Simulation summary

RhCl(PF3)2 + SiH2 → Rh(SiH2Cl)(PF3)2 (insertion, gas phase) by PW6B95-D3(BJ)//ωB97X-D3(BJ) (remark: the same calculation in ωB97M-V missed its lab check on activation energies) => activation enthalpy at 298 K (from separated reactants, singlet path) -206.4 kJ/mol
a-InGaZnO4, O atom (bonded to 1 Ga and 2 Zn; to 1 Ga and 3 Zn without the defect; 2.64 Å from the defect) at an O vacancy holding one H (charge +1; as H on metal; the missing O was bonded to 1 In, 1 Ga and 1 Zn; nearest metals Ga at 1.8 Å, Zn at 2.1 Å, In at 2.4 Å, Zn at 3.0 Å and Ga at 3.5 Å) by LAK on r2SCAN geometries (remark: such values missed their lab check; a learned potential made the glass; includes a lasting rearrangement of the glass) => quadrupole coupling C_Q of ¹⁷O 3.50 MHz
aqueous cleavage of the Si-O bond of Si(CH3)3-OSi(OH)3 (a cluster model of a silylated oxide or low-k film) by HF with H3PO4, 3 further explicit waters, etchant at 1 mol/L, its parts already together, direct path with no adduct by LC-ωPBE-D3(BJ)/SMD//B3LYP-D4 (remark: this method missed its lab check) => Gibbs energy of the reactant complex relative to the separated reactants (25 °C) 14.2 kJ/mol, Gibbs energy of the transition state relative to the separated reactants (Si-F forms, Si-O breaks and 2 H transfers, 25 °C) 92.7 kJ/mol, Gibbs energy of the product complex relative to the separated reactants (25 °C) 13.1 kJ/mol
amorphous SiO2 with 4.1 Si-CH3 per nm², C atom (in C4H8O; bonded to 2 H and 2 C; one of 2 alike) of reacted butanal (turned into C5H11O (with CH3 from the slab, on Si)), coverage 0.69 per nm² by r2SCAN ΔSCF on r2SCAN+rVV10 geometries (remark: its lab check passed, but had no case like this; one small patch, and a learned potential made the glass; other products may be lower) => core-level C 1s binding energy (from the vacuum level of the adsorbate-free surface, calibrated to one measured line) 289.40 eV
clean (010) face of orthorhombic NiSi (Pnma, shortest axis b), F atom (bonded to Si of the surface) of reacted SiMe3F (split into C3H9Si (on Si) and F (on Si)), coverage 0.89 per nm² by PBEsol ΔSCF on r2SCAN+rVV10 geometries (remark: not checked against measurements; the thin slab distorts; the surface is metastable, as it has a lower form; other products may be lower) => core-level F 1s binding-energy shift (relative to F bonded to Si in gaseous SiMe3F, after adding the adsorbate-free surface's work function) -1.96 eV
Si(110) covered by a monolayer of hydrogen (one atom bound to each uppermost Si), reaction Si-H* + PCl3 → Si-PCl2* + HCl, 1.25 nm² cell, gas at 10 Pa by transition-state theory on HSE06-D3(BJ)//r2SCAN+rVV10 (remark: r2SCAN+rVV10 missed its lab check on sticking probabilities; with estimated vibrations) => log10 of the net rate per site in s⁻¹, ignoring competing reactions (150 °C) -20.1, log10 of the net rate per site in s⁻¹, ignoring competing reactions (250 °C) -16.1, log10 of the net rate per site in s⁻¹, ignoring competing reactions (350 °C) -13.4, log10 of the net rate per site in s⁻¹, ignoring competing reactions (450 °C) -11.4
MeOH adsorbed on bare hexagonal La2O3(0001), coverage 0.83 per nm², intact by rev-vdW-DF2//r2SCAN+rVV10 (remark: at best metastable, as a reacted form is lower in r2SCAN+rVV10) => adsorption energy (negative if bound) -0.71 eV
uncovered (110) face of molybdenum, O atom (bonded to C and Si, and to Mo of the surface) of intact adsorbed SiMe3(OEt), coverage 0.89 per nm² by r2SCAN ΔSCF on r2SCAN+rVV10 geometries (remark: not checked against measurements) => core-level O 1s binding-energy shift (relative to O bonded to C and Si in gaseous SiMe3(OEt), after adding the adsorbate-free surface's work function) 0.18 eV, initial-state part of the O 1s shift (relative to O bonded to C and Si in gaseous SiMe3(OEt), after adding the adsorbate-free surface's work function) 2.65 eV, final-state (screening) part of the O 1s shift (relative to O bonded to C and Si in gaseous SiMe3(OEt), after adding the adsorbate-free surface's work function) -2.47 eV